GGA-PBEsol predicts that tetragonal MnFe2Co3 [#123] has a transverse speed of sound in a polycrystal of 3.707 km/s and an elastic Debye temperature of 550.1 K.

GGA-PBEsol gives PtCo2Cu3 [P-6m2] a transverse speed of sound in a polycrystal of 2.597 km/s and an elastic Debye temperature of 379.0 K.

GGA-PBEsol gives monoclinic Al2Ga2SnAs2Se [#5] a transverse speed of sound in a polycrystal of 2.619 km/s and an elastic Debye temperature of 298.1 K.

GGA-PBEsol gives monoclinic Cs2KCo3Se6 [#12] a transverse speed of sound in a polycrystal of 2.346 km/s and an elastic Debye temperature of 276.9 K.

PET-OMAD-S (machine-learned potential) predicts that orthorhombic TiNbAl2 [#31] has a transverse speed of sound in a polycrystal of 3.651 km/s and an elastic Debye temperature of 478.9 K.

GGA-PBEsol gives tetragonal Rh2Ni3 [#139] a transverse speed of sound in a polycrystal of 3.104 km/s and an elastic Debye temperature of 454.8 K.

SevenNet-0 (machine-learned potential) predicts that orthorhombic Al6CuNi5 [#71] has a transverse speed of sound in a polycrystal of 3.051 km/s and an elastic Debye temperature of 419.8 K.

PET-OMat-S (machine-learned potential) predicts that rhombohedral LiCa3Ru2Ga6 [#160] has a transverse speed of sound in a polycrystal of 2.580 km/s and an elastic Debye temperature of 322.2 K.